Calculated properties

Calculations on Mg_i in amorphous SrTiO₃ (charge +2, Fermi level at mid-gap, mean over cells' lowest sites) with DD-PBE0 on r2SCAN geometries (remark: not checked against measurements; a learned potential made the glass) yield a solution energy (against a free Mg atom) of -5.05 eV.
With r2SCAN on r2SCAN+rVV10 geometries, we obtain for a surface O atom (bonded to H and 2 Al, and to Al of the adsorbate; donating 2 H bonds to O; level with the adsorbate-free surface's top heavy atom; one of 3 alike) beside intact adsorbed AlI3 on hydroxylated alpha-phase Al₂O₃ (0001) with 15.3 × 10¹⁴ bridging OH groups per cm² (coverage 0.73 per nm²) a Bader charge of O (ground state) of -1.56 e, a Bader charge of O (with the core hole, counting its charge) of -0.99 e and a range of the initial-state O 1s shifts over the like atoms (highest less lowest) of 0.09 eV.